Computed values

crystal	space group	case	method	calculated largest eigenvalue gap in the neighborhood of the Fermi level [eV]	calculated gap between the highest occupied and lowest unoccupied levels [eV]	observed
chalcopyrite CuBSe$_2$	#122	-	DD-RSH-CAM	2.639	2.639	-
AgCu$_2$PS$_4$	#31	-	vdW-DF2	1.131	1.131	-
Ga$_6$AlSb$_7$	#1	Si-for-Ga substitution (site 5 of 6), sublattice concentration 1/12	HSE	0.752	0.000	-
Cd4S3Se	P-4m2	neutral S vacancy (site 2 of 2), 32-atom cell	HISS	2.322	2.322	-
magnesium germanium phosphide (MgGeP$_2$)	#122	Bi-for-P substitution, with 12.5% bismuth	LDA	0.926	0.926	undoped MgGeP2 (sphalerite, F-43m): band gap 2.0 eV
CZTS (Cu$_2$ZnSnS$_4$)	#121	-	HSE	1.270	1.270	-
Mo3Se4	R-3	Te substituting for Se (3-fold site), 6.25% Te	HSE	1.393	0.098	undoped Mo3Se4 (Chevrel phase, R-3): band gap 0 eV (a metal, no gap)
Pb$_6$S$_4$SeTe	#8	-	rVV10	0.760	0.760	-